Computed values

r2SCAN meta-GGA gives Mo2Mn3Si (molybdenum manganese silicide) [P6_3/mmc] a quadrupole coupling size (Mn) of 19.4 MHz, a highest NQR line (Mn) of 5.57 MHz, a field gradient Vzz (Si) of -3.50 ×10²¹ V/m² and a field gradient's asymmetry (Si) of 0.07.
r2SCAN meta-GGA gives SNGS (Sr3Ga3NbSi2O14) [P321] a gap slope with pressure of 25.9 meV/GPa, a calculated gap slope with log volume of -2.67 eV, a calculated least direct gap slope with log volume of -2.15 eV and a hydrostatic bulk modulus of 103 GPa.
r2SCAN+rVV10 predicts that ordered Rb0.5K0.5Se0.5S0.5 [P3m1] has a mean Bader basin volume (Rb) of 30.6 Å³, a mean Bader basin volume (K) of 22.2 Å³, a mean Bader basin volume (Se) of 41.6 Å³ and a mean Bader basin volume (S) of 36.4 Å³.
r2SCAN meta-GGA gives DyPt2Ge2 (dysprosium platinum germanide) [I4/mmm] a width of hyperbolic range of 0.00 eV and a mean interband ε2 from 800 to 2500 nm of 29.
r2SCAN meta-GGA predicts that CaLaNi4 [F-43m] has a shear modulus of 35.1 GPa, a Young's modulus of 94.6 GPa, a Poisson ratio of 0.35, a density of 7.34 g/cm³, a hydrostatic bulk modulus of 104 GPa and a universal anisotropy index of 0.26.
r2SCAN+rVV10 predicts that SrCa2PuTe4 (strontium calcium plutonium telluride) [P2/m] has a mean Bader charge (Sr) of 1.45 e, a mean Bader charge (Ca) of 1.46 e, a mean Bader charge (Pu) of 1.40 e and a mean Bader charge (Te) of -1.45 e.
r2SCAN meta-GGA predicts that Sc2Ni2Pd intermetallic [P4/mbm] has a states at the Fermi level of 0.55 per eV per atom.
r2SCAN meta-GGA gives GdAg2Si2 (gadolinium silver silicide) [I4/mmm] a mean Bader charge (Gd) of 1.61 e, a mean Bader charge (Ag) of -0.36 e and a mean Bader charge (Si) of -0.44 e.
r2SCAN meta-GGA predicts that TiNb2Zn6 intermetallic [P6/mmm] has a nearest neighbours (Zn–Zn) of 2.42 Å, a nearest neighbours (Ti–Zn) of 2.84 Å and a nearest neighbours (Nb–Zn) of 2.85 Å.
r2SCAN meta-GGA predicts that CuO14P4Ru2 [P-1] has an elastic constant (C11) of 151 GPa, an elastic constant (C12) of 62.8 GPa, an elastic constant (C13) of 62.6 GPa, an elastic constant (C22) of 162 GPa, an elastic constant (C23) of 66.3 GPa and an elastic constant (C33) of 114 GPa.
r2SCAN meta-GGA gives LiN8NdP4 [Pnma] a bulk modulus of 164 GPa.
r2SCAN meta-GGA predicts that Ca2SnMoO6 (calcium tin molybdenum oxide) [P2_1/c] has an energy above hull of 87 meV/atom, a cohesive energy of 5.53 eV/atom, a density of 5.32 g/cm³ and a formation energy with spin-orbit coupling of -2.519 eV/atom.
r2SCAN+rVV10 predicts that CISr [C2/m] has a field gradient Vzz (Sr) of -0.56 ×10²¹ V/m², a field gradient's asymmetry (Sr) of 0.42, a quadrupole coupling size (Sr) of 4.14 MHz, a highest NQR line (Sr) of 0.680 MHz, a field gradient Vzz (C) of -6.74 ×10²¹ V/m² and a field gradient's asymmetry (C) of 0.04.
r2SCAN meta-GGA predicts that neptunium diboride (NpB2) [P6/mmm] has a states at the Fermi level of 0.59 per eV per atom.
r2SCAN+rVV10 predicts that Rb3Tl3MgCl8 [R-3m] has a volume of 34.1 Å³ per atom.
r2SCAN+U gives Sr3Mn2RhO9 (strontium manganese rhodium oxide) [P-3m1] a colour CIELAB (L*) of 57, a colour CIELAB (a*) of 10, a colour CIELAB (b*) of 12 and a colour CIELAB (C*) of 16.
r2SCAN meta-GGA gives Nb5GaAs2 (niobium gallium arsenide) [I4/mcm] a quadrupole coupling size (As) of 79.5 MHz and a highest NQR line (As) of 41.0 MHz.
r2SCAN meta-GGA predicts that CuTaNbTe4 (copper tantalum niobium telluride) [Pm] has an absorption of a small sphere in water (400 to 700 nm) of 9.6 μm²/μm³ and an absorption of a small sphere in water (700 to 1350 nm) of 7.2 μm²/μm³.
r2SCAN meta-GGA gives La4Pt3Ga16 intermetallic [P4/mmm] an interband ε2 (0.5 eV) of 50, an interband ε2 (0.75 eV) of 35, an interband ε2 (1 eV) of 37, an interband ε2 (1.25 eV) of 36, an interband ε2 (1.5 eV) of 38 and an interband ε2 (2 eV) of 29.
r2SCAN meta-GGA gives Ba2Ga3Si (barium gallium silicide) [P-6m2] a field gradient Vzz (Ba) of -2.77 ×10²¹ V/m², a field gradient's asymmetry (Ba) of 0.00, a quadrupole coupling size (Ba) of 15.8 MHz, a highest NQR line (Ba) of 7.91 MHz, a field gradient Vzz (Si) of -2.58 ×10²¹ V/m² and a field gradient's asymmetry (Si) of 0.00.
r2SCAN meta-GGA predicts that Ce2Hf2O5Se2 [I4/mmm] has an energy above hull of 21 meV/atom, a cohesive energy of 6.95 eV/atom, a density of 7.22 g/cm³ and a formation energy with spin-orbit coupling of -3.316 eV/atom.
r2SCAN+U predicts that kieserite-type NiSeO4·H2O has an elastic constant (C11) of 134 GPa, an elastic constant (C12) of 56.9 GPa, an elastic constant (C13) of 34.4 GPa, an elastic constant (C22) of 95.9 GPa, an elastic constant (C23) of 33.5 GPa and an elastic constant (C33) of 94.8 GPa.
r2SCAN meta-GGA gives BaBi2Nb2O9 [I4/mmm] an electrons per atom (filled shells, Ba 5p) of 5.9, a band centre from the valence band top (filled shells, Ba 5p) of -10.07 eV, an electrons per atom (filled shells, Bi 6s) of 1.8, a band centre from the valence band top (filled shells, Bi 6s) of -9.00 eV, an electrons per atom (filled shells, Bi 6p) of 1.3 and a band centre from the valence band top (filled shells, Bi 6p) of -3.89 eV.
r2SCAN+rVV10 shifted to the HSE06 gap gives CeGeS4Tl [P-1] a refractive index at long wavelengths of 2.27, an electronic permittivity of 5.14, a refractive index at 589 nm of 2.34, a birefringence at long wavelengths of 0.065, a birefringence at 589 nm of 0.066 and a Abbe number of 23.